crystal	symmetry	method	shear modulus [GPa]	modulus of elasticity [GPa]
Sr5Ti4NbN10	P4/n	r²SCAN+rVV10	47	127